formula  space group  method  electronic density of states near the Fermi level (within about 0.2 eV) [states/eV per atom]  mean Fermi speed [10⁵ m/s]
cubic intermetallic CuZnIn  No. 216  DFT (LDA)  0.315  13.12